Task: estimate the G0W0@ωB97X-D3(BJ)//ωB97X-D3(BJ) result for gaseous NbF5(SMe2) (name: (dimethyl sulfide)pentafluoroniobium) (remark: not checked against measurements).
Answer: binding energy of occupied level 13 (counted from the highest, with levels of like energy grouped) 16.7 eV, binding energy of occupied level 14 (counted from the highest, with levels of like energy grouped) 17.2 eV, binding energy of occupied level 15 (counted from the highest, with levels of like energy grouped) 17.3 eV, binding energy of occupied level 16 (counted from the highest, with levels of like energy grouped) 20.8 eV, binding energy of occupied level 17 (counted from the highest, with levels of like energy grouped) 23.9 eV and binding energy of occupied level 18 (counted from the highest, with levels of like energy grouped) 26.3 eV

Q: What does r²SCAN give for an O atom (bonded to 1 In and 3 Zn; 2.90 Å from the defect) at interstitial H (charge -1; as H on metal; nearest metals Zn at 1.6 Å, Zn at 1.7 Å, Zn at 2.4 Å, Zn at 2.5 Å and In at 3.1 Å) in non-crystalline In-Zn oxide of metal composition In:Zn = 1:5 (remark: not checked against measurements; a learned potential made the glass; usually not the lowest form at this charge; without the cell's charged background, about 0.2 eV higher per unit of positive charge; with the core hole its sign may differ)?
A: The initial-state O 1s binding-energy shift (relative to its element's mean in the defect-free film) is -0.13 eV and the initial-state O 1s binding-energy shift (relative to the same atom without the defect) is -0.17 eV.

Task: estimate the DD-r2SCAN result for a boron substitutional on silicon (BSi) in zinc-blende SiC (net spin moment: 1 μB for charge 0, 0 μB for charge -1) (remark: from an extrapolated curve; such values missed their lab check).
Answer: relaxation energy (charge 0, from the geometry of charge -1) 0.76 eV and Huang Rhys factor (charge 0, from the geometry of charge -1) 16

Q: What does PBE0-D3(BJ)//ωB97X-D3(BJ) give for the gas-phase ion-pair formation e⁻ + ReO2(NMe2) → ReO2⁻ + NMe2⁺ (rearranged) + e⁻ (remark: not checked against measurements)?
A: The thermochemical threshold energy at 0 K is 7.85 eV.

Task: estimate the HSE06 on r2SCAN geometries result for a Ga atom (bonded to 4 O at 1.82 to 1.90 Å) in non-crystalline In-Ga oxide of metal composition In:Ga = 1:2 (quenched structure 3, no defects) (remark: such values missed their lab check; a learned potential made the glass).
Answer: quadrupole coupling C_Q of ⁷¹Ga 11.2 MHz

Task: estimate the rev-vdW-DF2 result for the band of the Si-N stretch of NH2 bonded to Si (3 modes per cell) at the reacting site before the step N-H* + Ru(EtCp)(dmpd) → N-Ru(EtCp)* + Hdmpd (dmpd = 2,4-dimethylpentadienyl) on β-Si₃N₄(0001) surface terminated with 6.0 NH₂ and 6.0 NH per nm² (cell area 1.5 nm²).
Answer: mean length of the stretching bonds 1.741 Å

Q: What does r2SCAN on HSE06 geometries give for a defect pair of a missing oxygen atom and a hafnium substitutional on lanthanum (VO–HfLa) in hexagonal La₂O₃ (charge 0, spin 1/2, on the O site with 4 La at a mean 2.39 Å, about Cs symmetry, nucleus: La with 7 O at 2.36 to 2.70 Å, 3.76 Å from the atom with the most spin) (remark: this charge is never the stable one)?
A: The net spin on the atom (in its Voronoi cell) is 0.020 electrons.

Task: estimate the rev-vdW-DF2 result for the reaction BH3* → BH2* + H* on Ru(10-15) precovered with 2.4 Me-amd per nm² (1.69 nm² cell, Me-amd: N,N'-dimethylacetamidinate).
Answer: B-H distance in the transition state (breaking bond) 1.91 Å, magnitude of the transition state's imaginary frequency (rigid slab) 347 cm-1, net Bader charge on the adsorbate in the transition state -0.39 e and zero-point correction to the forward barrier -0.08 eV

Task: estimate the DD-PBE0 result for interstitial H in amorphous In-Si-Zn oxide (In:Si:Zn = 3:1:2) (mean over samples) (remark: a learned potential made the glass; not checked against measurements; some of its traps are shallow in r2SCAN, and may ionise in a larger cell).
Answer: transition level below conduction band (+1/-1, between each charge's most stable site) -0.04 eV

Q: What does B2GP-PLYP-D3(BJ)//ωB97X-D3(BJ) give for the gas-phase ion-pair formation e⁻ + GeF(hmds) → GeF⁻ + hmds⁺ (rearranged) + e⁻ (hmds: bis(trimethylsilyl)amido) (remark: not checked against measurements)?
A: The thermochemical threshold energy at 0 K is 8.82 eV.

Task: estimate the r²SCAN result for the 13 O atoms (those within 4 Å of the defect) at an O vacancy holding one H (charge +1; as H on metal; the missing O was bonded to 2 Ga and 1 Zn; nearest metals Ga at 1.8 Å, Zn at 2.0 Å, Ga at 2.8 Å, Zn at 3.3 Å and Ga at 3.5 Å) in amorphous In-Ga-Zn oxide (In:Ga:Zn = 1:3:2) (remark: not checked against measurements; a learned potential made the glass; includes a lasting rearrangement of the glass; without the cell's charged background, about 0.2 eV higher per unit of positive charge).
Answer: mean initial-state O 1s binding-energy shift (relative to the same atoms without the defect) -0.03 eV

Q: What does r2SCAN on HSE06 geometries give for a defect pair of a silicon substitutional on aluminum and a chlorine substitutional on oxygen (SiAl–ClO) in alpha-Al₂O₃ [R-3c] (charge +1, spin 1/2, about C1 symmetry, nucleus: O with 1 Si at 1.68 Å and 3 Al at 1.88 to 2.12 Å, 1.68 Å from the atom with the most spin) (remark: this charge is never the stable one)?
A: The quadrupole coupling eQVzz/h of ¹⁷O is -2.77 MHz and the net spin on the atom (in its Voronoi cell) is 0.053 electrons.

Q: What does HSE give for wurtzite AlN:Mg,Zr (25 cation% Mg, 25 cation% Zr, substituted only in every second basal plane) (fully relaxed Al₂₄Mg₁₂Zr₁₂N₄₈ supercell) (remark: the same calculation in r2SCAN+rVV10 missed its lab check)?
A: The optical permittivity perpendicular to c is 5.08 and the optical permittivity along c is 5.23.

Q: What does DLPNO-CCSD(T)/CBS//B3LYP-D4 plus ωB97M-V/SMD solvation give for the reaction in which HF₂⁻ cleaves the B–O bond of the borosilicate glass model fragment B(OH)₂-OSi(OH)₃ in an aqueous medium (no extra explicit H2O, [etchant] = 1 M, associative mechanism) (remark: this method missed its lab check; the change with temperature is unreliable; with so few waters the barrier may be far off)?
A: The log10 of the Eyring rate per bond in s⁻¹ (80 °C, 1 mol/L of etchant) is 4.1.

Q: What does PBE0-D3(BJ)/SMD//B3LYP-D4 give for Y–O bond cleavage in Y(OH)₂(H₂O)-OY(OH)₂(H₂O) (a cluster model of Y₂O₃) by H₂O₂ in aqueous solution with the reagent's O–O bond left intact (3 additional explicit waters, etchant concentration 1 mol/L, via initial coordination of the entering group to the metal) (remark: this method missed its lab check; includes the metal's uptake of water; the metal may hold too few waters; forms with a further bridge, which can be much lower, were left out)?
A: The Gibbs energy of the reactant complex relative to the separated reactants (25 °C) is -64.1 kJ/mol, the Gibbs energy of the intermediate relative to the separated reactants (with the bond whole and a new group other than water on the metal, 25 °C) is -73.5 kJ/mol, the Gibbs energy of the second transition state relative to the separated reactants (Y-O breaks, 25 °C) is -36.8 kJ/mol and the Gibbs energy of the product complex relative to the separated reactants (25 °C) is -56.2 kJ/mol.

Task: estimate the r2SCAN+rVV10 result for a C atom (bonded to 3 H and Al; C-Al 1.95 Å) of intact adsorbed AlMe2Cl on AlN(10-10) with one NH₂ adsorbed at each top-layer Al site and one H at each top-layer N site (adsorbed at an areal density of 1.08/nm²).
Answer: shortest bond length C-H 1.09 Å, longest bond length C-H 1.10 Å and height above the adsorbate-free surface's top heavy atom 3.2 Å

Q: What does GGA-PBEsol give for the band of the antisymmetric C-H stretch of CH3 bonded to O (4 modes per cell) at the reacting site after the step O-Hf(OMe)3* + H2O → O-Hf(OH)(OMe)2* + MeOH (earlier: Hf(OMe)4 monomer binds at O-H and loses OMe as MeOH) on hydroxylated α-cristobalite SiO₂(101) (single silanols, 4.9 OH/nm²) (cell area 1.6 nm²) (remark: such values missed their lab check in r2SCAN+rVV10; the product may have lower forms)?
A: The harmonic wavenumber (intensity-weighted mean) is 2987 cm-1.

Q: What does GGA-PBEsol give for an α-In₂Se₃-structured AlGaSe₂Te monolayer ordered Se-Al-Te-Ga-Se from its bottom face (polarization-flipped form with the fourfold metal on top, at the lattice of the polar form with the fourfold metal at the bottom) (remark: not checked against measurements; the polar form is unstable)?
A: The valence band maximum relative to the vacuum above is -4.099 eV and the conduction band minimum relative to the vacuum above is -4.025 eV.

Task: estimate the HSE06 on r2SCAN geometries result for a Ga atom (bonded to 4 O; to 5 O without the defect; 2.13 Å from the defect) at an O vacancy (charge 0; the missing O was bonded to 3 Ga; nearest metals Ga at 1.5 Å, Ga at 2.0 Å, Ga at 2.1 Å, In at 3.5 Å and Ga at 3.7 Å) in non-crystalline In-Ga oxide of metal composition In:Ga = 1:5 (remark: such values missed their lab check; a learned potential made the glass; the sign means little, as η is near 1).
Answer: quadrupole coupling C_Q of ⁷¹Ga -20.8 MHz

Task: estimate the PBE0-D3(BJ)/SMD//B3LYP-D4 result for silicon–hydrogen bond scission in Si(OH)₃-H on reaction with NH₂O⁻ under aqueous conditions (1 M etchant, 3 more waters treated explicitly, associative channel) (remark: this method missed its lab check).
Answer: Gibbs energy of the reactant complex relative to the separated reactants (25 °C) -32.1 kJ/mol, Gibbs energy of the first transition state relative to the separated reactants (Si-O forms, 25 °C) 11.6 kJ/mol, Gibbs energy of the first intermediate relative to the separated reactants (adduct, 25 °C) 3.0 kJ/mol, Gibbs energy of the second transition state relative to the separated reactants (Si-H breaks, 25 °C) 37.8 kJ/mol, Gibbs energy of the second intermediate relative to the separated reactants (with the bond broken and a new group on the center, 25 °C) 8.1 kJ/mol and Gibbs energy of the product complex relative to the separated reactants (25 °C) -86.8 kJ/mol

Task: estimate the r²SCAN result for an Sn atom inserted into amorphous Ru₇₀Ta₃₀ (starting positions at the largest voids, after relaxation, mean over sites) (remark: a learned potential made the glass).
Answer: Bader charge of Sn (at rest) 0.25 e, Bader volume of Sn (at rest) 16.3 Å³, magnetic moment of Sn (at rest) 0 μB and distance from Sn to its nearest atom (at rest) 2.56 Å

Task: estimate the r²SCAN result for a Ga atom (bonded to 4 O; 3.49 Å from the defect) at interstitial H (charge -1; as H on metal; nearest metals Ga at 1.6 Å, Ga at 2.0 Å, Ga at 2.5 Å, Ga at 3.1 Å and Zn at 3.4 Å) in non-crystalline Ga-Zn oxide of metal composition Ga:Zn = 2:1 (remark: not checked against measurements; a learned potential made the glass; usually not the lowest form at this charge; without the cell's charged background, about 0.2 eV higher per unit of positive charge; with the core hole its sign may differ).
Answer: initial-state Ga 1s binding-energy shift (relative to its element's mean in the defect-free film) 0.13 eV and initial-state Ga 1s binding-energy shift (relative to the same atom without the defect) 0.01 eV

Q: What does PBE0-D3(BJ)//ωB97X-D3(BJ) give for the reactant complex of the gas-phase ligand exchange Ni(tmeda)Cl2 + SiH3N(CH3)2 → Ni(N(CH3)2)(tmeda)Cl + SiH3Cl (triplet; tmeda: tetramethylethylenediamine) (remark: not checked against measurements)?
A: The enthalpy at 298 K relative to the separated reactants is -37.2 kJ/mol.

Q: What does r2SCAN+rVV10 give for PbTiO₃ with the perovskite structure ((111) layer, -2% equibiaxial strain, P1 space group, pc axes a ≤ b ≤ c) (remark: this method missed its lab check; functionals give different space groups; the cell is polar, so this may be a frozen ferroelectric's response; one mode may be slightly unstable; r2SCAN+rVV10 missed a lab check of how strain shifts anatase's soft mode)?
A: The soft-mode frequency along a is 65 cm-1, the soft-mode frequency along b is 65 cm-1, the soft-mode frequency along c is 66 cm-1, the soft-mode share of the ionic permittivity along a is 0.40, the soft-mode share of the ionic permittivity along b is 0.61 and the soft-mode share of the ionic permittivity along c is 0.63.

Q: What does HSE06 on r2SCAN geometries give for an O atom (bonded to 2 In and 2 Zn; 3.55 Å from the defect) at interstitial H (charge +1; as a hydroxyl; nearest metals Ga at 2.4 Å, Zn at 2.5 Å, In at 2.6 Å, In at 3.1 Å and Zn at 3.1 Å) in InGaZnO₄ quenched into the amorphous state at 3 K ps⁻¹ (remark: such values missed their lab check; a learned potential made the glass)?
A: The quadrupole coupling C_Q of ¹⁷O is 4.15 MHz.

Q: What does optB88-vdW//rev-vdW-DF2 give for the surface reaction O₂(a) → 2 O(a) on rhodium (111) precovered with 2.5 Me-amd per square nanometre (1.57 nm² cell, Me-amd: N,N'-dimethylacetamidinate) (remark: the same calculation in rev-vdW-DF2 missed its lab check on clean surfaces' barriers; any barrier to entering the layer is left out)?
A: The energy of the transition state relative to the gas-phase reactant is -2.01 eV.

Q: What does rev-vdW-DF2 give for the reaction NiCp(NO)* → Ni(Cp)* + NO* on Ni-terminated δ-Ni2Si(100) (axes b < a < c) precovered with 3.8 Cl per nm² (surface cell area 1.05 nm²) (remark: the layer rearranges into a higher form than its reference, and a lower one may exist)?
A: The Ni-N distance in the transition state (breaking bond) is 3.16 Å, the magnitude of the transition state's imaginary frequency (rigid slab) is 57 cm-1, the net Bader charge on the adsorbate in the transition state is -0.52 e and the zero-point correction to the forward barrier is -0.05 eV.

Q: What does rev-vdW-DF2//r2SCAN+rVV10 give for SiH(NMe2)3 adsorbed on fluorinated rutile SnO2(110), with 4.7 terminal F and 4.7 bridging F per nm² (coverage 0.78 per nm², reacted: its Si on 1 F, rearranged, and in the adsorbate 1 Si-H bond opened and 1 N-H bond formed) (remark: not checked against measurements; electrons probably enter the slab's conduction band, so it's sensitive to the cell and method; depends on the slab's thickness; other products may be lower)?
A: The reactive adsorption energy from the gas (negative if exothermic) is -3.98 eV.

Q: What does DD-PBE0 on HSE06 geometries give for N on O's site next to N on O's site in α-quartz GeO2 [P3121] (charge +1, spin 1/2, about C1 symmetry, nucleus: Ge with 3 O at 1.71 to 1.74 Å and 1 N at 1.92 Å, 2.72 Å from the atom with the most spin) (remark: the isotropic part lacks core polarization)?
A: The isotropic ⁷³Ge hyperfine coupling a is 7.93 MHz and the axial ⁷³Ge hyperfine coupling b (A∥ = a + 2b) is 0.42 MHz.

Task: estimate the RPBE + a Boltzmann size-effect model result for HfAu₃ [Pmmn] (orientation-averaged, single crystal, totally diffuse boundaries (p = 0), setting with a < b) (remark: not checked against measurements; its bulk resistivity comes from a calculation that missed its lab check).
Answer: square-wire resistivity at 295 K (5 nm wide) 58.0 μΩ cm, square-wire resistivity at 295 K (10 nm wide) 41.2 μΩ cm, square-wire resistivity at 295 K (20 nm wide) 33.0 μΩ cm and square-wire resistivity at 295 K (50 nm wide) 28.3 μΩ cm

Q: What does r²SCAN give for P substituting for Al at the coincidence interface of IrAl(110) with Ta-terminated WC-type TaN(0001) (substituting on the most compressed Al site, one solute atom per 1.14 nm², matched at 9:16 surface cells, rotated by 5.9°, TaN strained by -0.4% and -4.2%) (remark: not checked against measurements; an idealized interface, with no sites tried inside the TaN)?
A: The segregation energy from a substitutional site in bulk IrAl (negative if bound) is -0.86 eV.

Task: estimate the r²SCAN result for a mercury substitutional on titanium (HgTi) in tetragonal SrTiO₃ (net spin moment: 0 μB for charge +2, 1 μB for charge +1) (remark: one charge is never the lowest (negative U); depends on the cell's size; may include a distortion of the host itself).
Answer: mass-weighted displacement ΔQ between the charge states (+2/+1) 1.68 amu^½ Å and largest displacement of an atom between the charge states (+2/+1) 0.12 Å